Computed values

Crystal & Space group & System & Method & Remark & Result \\
\hline
B20 CrSi & - & elements: metals & PBEsol & - & lowest formation energy of an A$_{B}$ + B$_{A}$ antisite defect pair 1.72 eV \\
inverse perovskite Ca$_{3}$SnN & - & - & r2SCAN & - & bulk modulus B 58 GPa \\
Y5Nb2O12 & P-1 & - & r2SCAN & - & formation enthalpy -3.59 eV/atom \\
rhombohedral Ba$_{2}$Hf$_{7}$O$_{16}$ & R$\bar{3}$ & - & r2SCAN & - & ρ 9.14 g cm⁻³; formation energy ΔE$_{cp}$ relative to the most competing phases 46 meV atom⁻¹; E$_{coh}$ per atom 7.46 eV/atom \\
monoclinic In$_{2}$HfS$_{3}$ & P2$_{1}$/m & - & HSE06 & - & cell volume per atom 26.1 A^3/atom \\
BaMg2Ge2 & I4/mmm & - & r2SCAN & - & magnetization M 0.00 μ_B/atom \\
NiSi3P4 & I-42m & - & the study of doping limits (r²SCAN, against HSE06's band edges) & - & E$_{pin}$(p-type) − E$_{VBM}$ -0.92 eV \\
Pr3CuSi2 & Pnma & (101) surface & RPBE & on (101), with the saddle 0.47 eV below the gas & RPBE energy barrier for dissociative chemisorption of N$_{2}$(g) 0.00 eV \\
triclinic Cs$_{2}$PbO$_{2}$ & P$\bar{1}$ & gap: G0W0 & the Bethe-Salpeter equation (on r²SCAN's bands) & - & lowest singlet exciton binding energy from the Bethe–Salpeter equation 0.843 eV; energy of the first bright exciton relative to the lowest singlet exciton 565 meV; splitting between the lowest singlet and the first non-dark singlet 565 meV; total oscillator strength density of the lowest-lying bright exciton 0.30 per nm³; f$_{osc}$ (first bright exciton, optimal polarization) 0.9 per nm³; singlet–triplet energy gap ΔE$_{ST}$ 262.3 meV \\
orthorhombic Sr$_{2}$Ga$_{2}$O$_{5}$ & Ima2 & - & G0W0 with spin-orbit coupling & - & theoretical bandgap energy 4.16 eV \\
monoclinic Ga$_{2}$TeSe$_{2}$ & Cc & - & the study of doping limits (r²SCAN+rVV10, against HSE06's band edges) & - & E$_{pin}$(p-type) − E$_{VBM}$ -0.34 eV; upper limit of the Fermi level under n-type doping, measured down from the CBM 0.14 eV; max(n-type doping limit below CBM, p-type doping limit above VBM) 0.14 eV \\
trigonal MgCd$_{2}$O$_{3}$ & P$\bar{3}$m1 & - & HSE06 & - & HSE06 conduction-band complexity factor 1; effective mass m* of electrons along the axis of smallest mass from the HSE06 hybrid functional 0.22 m₀; m$_{e}$* (HSE06, heaviest direction) 0.24 m₀; assured electron Fermi-surface complexity factor N$_{v}$*K* at the HSE06 level 1; assured DOS mass m$_{d}$* for electrons from HSE06 0.23 m₀; min[E$_{CB2}$(k) − E$_{CB1}$(k)] for k near the CBM (HSE06, up to 5 eV) 3.69 eV \\
trigonal Zr$_{5}$Te$_{6}$ & P$\bar{3}$m1 & - & r²SCAN+rVV10 & - & ρ 7.14 g cm⁻³; formation energy ΔE$_{cp}$ relative to the most competing phases 21 meV atom⁻¹; E$_{coh}$ per atom 5.14 eV/atom; density of states at the Fermi energy 0.48 per eV per atom \\
Sc2TeS2 & Immm & interstitial K & a hydrogen-like model (on r²SCAN+rVV10's band mass) & a hydrogen-like estimate & donor depth below E$_{c}$ 0.03 eV; deepest defect level measured from the nearest band edge 0.03 eV \\
tetragonal RbBa$_{23}$Sr$_{8}$O$_{32}$ & P4/mmm & - & r2SCAN & - & formation enthalpy -2.72 eV/atom \\
tetragonal Ag$_{2}$FeSnSe$_{4}$ & I$\bar{4}$ & (112) surface & r2SCAN & may be polar & surface energy γ 0.36 J/m² \\